Simulation summary

compound & system & functional & remark & result \\
\hline
amorphous HfO2 with 6.7 F per nm² & reaction F* + Hf(MeCp)2Me(OMe) → OMe* + Hf(MeCp)2MeF (Hf(MeCp)2Me(OMe) = methoxo(methyl)bis(methylcyclopentadienyl)hafnium), 1.19 nm² cell & optB88-vdW//r2SCAN+rVV10 & not checked against measurements; one patch of a glass that a learned potential made; the slab has a lower form & reaction energy to the adsorbed products, relative to the separated reactants -1.47 eV; overall reaction energy, separated reactants to separated products -0.21 eV; desorption energy of the gaseous by-product 1.26 eV \\
bare Cu(111) & reaction Hf(NMe2)4 → Hf(NMe2)3* + NMe2* (Hf(NMe2)4 = tetrakis(dimethylamido)hafnium) at a full inhibitor layer of isopropanol (bound by iPrOH → C3H7O* + ½ H2; 3.4 per nm²), 1.48 nm² cell & r2SCAN+rVV10 & not checked against measurements; the inhibitors move aside, over an unknown barrier & reaction energy to the adsorbed products, relative to the separated reactants 1.27 eV \\
bare TiN(100) surface & reaction [C4H9S]* + AlH3(NMe3) → H* + [C4H9S]AlH2(NMe3) (AlH3(NMe3) = trihydrido(trimethylamine)aluminium) at a full inhibitor layer of butanethiol (bound by BuSH → C4H9S* + ½ H2; 5.6 per nm²), 1.78 nm² supercell & r2SCAN+rVV10 & not checked against measurements; other bonds change too; the reference layer relaxed to a lower form & reaction energy to the adsorbed products, relative to the separated reactants 0.71 eV; overall reaction energy, separated reactants to separated products 0.85 eV \\
OH-terminated a-MoO$_{3}$ (4.1 OH/nm²) as a model for molybdenum native oxide & reaction O-H* + Mo(MeCp)(CO)2(NO) → O-Mo(CO)2(NO)* + MeCpH (Mo(MeCp)(CO)2(NO) = dicarbonyl(methylcyclopentadienyl)(nitrosyl)molybdenum), 1.46 nm² supercell & r2SCAN+rVV10 & not checked against measurements; one patch of a glass that a learned potential made & reaction energy to the adsorbed products, relative to the separated reactants -0.98 eV \\
amorphous SiO2 with 4.1 OH per nm² & reaction O-H* + Ta(NtBu)(NMe2)3 → O-Ta(NtBu)(NMe2)2* + HNMe2 (Ta(NtBu)(NMe2)3 = (tert-butylimido)tris(dimethylamido)tantalum) at a full inhibitor layer of (dimethylamino)trimethylsilane (bound by SiMe3(NMe2) + H* → SiC3H9* + C2H7N; 2.8 per nm²), less one molecule per cell,, 1.45 nm² cell & rev-vdW-DF2//r2SCAN+rVV10 & not checked against measurements; one patch of a glass that a learned potential made; the slab has a lower form & reaction energy to the adsorbed products, relative to the separated reactants -1.32 eV; overall reaction energy, separated reactants to separated products -0.69 eV \\
0.25 ML O(hcp)/Ru(0001) in the (2×2) phase & reaction MoO2Cl2 → MoO2Cl* + Cl* at a full inhibitor layer of aniline (bound by aniline → C6H6N* + ½ H2; 4.0 per nm²), less one molecule per cell,, 1.76 nm² supercell & r2SCAN+rVV10 & not checked against measurements & reaction energy to the adsorbed products, relative to the separated reactants -2.88 eV \\
Ge(100)-(2×1):H with one H per dimer atom & reaction Ge-H* + SiCl4 → Ge-Cl* + SiHCl3, 1.28 nm² supercell & optB88-vdW//r2SCAN+rVV10 & not checked against measurements & reaction energy to the adsorbed products, relative to the separated reactants -0.40 eV; overall reaction energy, separated reactants to separated products -0.05 eV; desorption energy of the gaseous by-product 0.35 eV \\
Si(100)-(2×1), with one H on each dimer atom, carrying the product of Si-H* + MoCp2H2 → Si-MoH2(C5H5)* + CpH & reaction MoH2(C5H5)* + H2 → MoH3* + CpH, 1.18 nm² supercell & optB88-vdW//r2SCAN+rVV10 & not checked against measurements; the precursor's own reaction is doubtful & reaction energy to the adsorbed products, relative to the separated reactants 0.20 eV; overall reaction energy, separated reactants to separated products 2.89 eV; desorption energy of the gaseous by-product 2.69 eV \\
bare W(110) slab & reaction MoCl5 → MoCl4* + Cl* at a full inhibitor layer of octylphosphonic acid (bound by OctPO3H2 → PC8H18O3* + ½ H2; 5.4 per nm²), less one molecule per cell,, 1.48 nm² supercell & rev-vdW-DF2//r2SCAN+rVV10 & not checked against measurements; includes a rearrangement of the surface; other bonds change too; the inhibitors move aside, over an unknown barrier; the reference layer relaxed to a lower form & reaction energy to the adsorbed products, relative to the separated reactants -3.01 eV \\
distorted bare cubic TaN(100) surface & reaction Hf(NMe2)4 → C8H23HfN4* + H* (by C-H scission, with the H going to the surface's N; Hf(NMe2)4 = tetrakis(dimethylamido)hafnium), 1.54 nm² supercell & r2SCAN+rVV10 & not checked against measurements; a structure isn't fully relaxed; the ideal slab's distortion is peculiar to this cell & reaction energy to the adsorbed products, relative to the separated reactants -3.10 eV \\
bare Mo(110) slab & reaction [C6H13S]* + MoO2Cl2 → Cl* + [C6H13S]MoO2Cl* at a full inhibitor layer of hexanethiol (bound by HexSH → C6H13S* + ½ H2; 5.9 per nm²), less one molecule per cell,, 1.54 nm² supercell & optB88-vdW//r2SCAN+rVV10 & not checked against measurements; other bonds change too; the reference layer relaxed to a lower form & reaction energy to the adsorbed products, relative to the separated reactants -3.23 eV; overall reaction energy, separated reactants to separated products 1.85 eV \\